Computed values

We ran r2SCAN ΔSCF on HSE06 geometries on a Ga atom (bonded to 1 O at 1.79 Å and 2 N at 1.84 to 1.85 Å; bonded to the added O; 0.9 Å into the GaN from the interface at the Ga face (0001) of GaN) at a Ga dangling bond (backed by three N) with added O (charge +1; 0.3 Å into the GaN from the interface at the Ga face (0001) of GaN) in a stack of SiO2 on the polar faces of GaN (remark: atoms' shifts narrowly missed their lab check; one small model of the interface) and found that its change in the same atom's Ga 2p binding energy on introducing the defect is 1.66 eV. When a substitutional sulfur impurity at the nitrogen site paired with a substitutional zinc impurity at the gallium site in wurtzite gallium nitride (charge 0, atom: Ga with 3 N at 1.92 Å and 1 S at 2.23 Å, 2.2 Å from the defect) is calculated with r2SCAN ΔSCF (remark: such values missed their lab check, which had only other elements), the change in gallium 2p binding energy from its perfect-crystal value is 0.32 eV, the Ga 2p initial-state CLS vs. defect-free bulk is 0.45 eV and the screening contribution to the Ga 2p binding-energy shift with respect to the pristine crystal is -0.13 eV.